bare Ru(0001) versus methylated amorphous SiO2 (a model of SiOCH), with 2.8 Si-CH3 and 1.4 OH per nm², initial uptake of (2,4-dimethylpentadienyl)(ethylcyclopentadienyl)ruthenium after the inhibitor acetylacetone (enol) (100 Pa; a full layer wherever it stays), precursor at 10 Pa / transition-state theory on r²SCAN+rVV10 (no better than guessing on published processes) (remark: this method missed its lab check on sticking probabilities; first steps on ideal surfaces, not a film's selectivity; one patch of a glass that a learned potential made; the slab may have a lower form; this approach missed its lab check on selectivity; uptake on Ru(0001) may be too high; uptake on SiOCH may be too low) / log10 of the uptake rate ratio of Ru(0001) to SiOCH at 250 °C 0.2 / log10 of the uptake rate ratio of Ru(0001) to SiOCH at 350 °C -0.3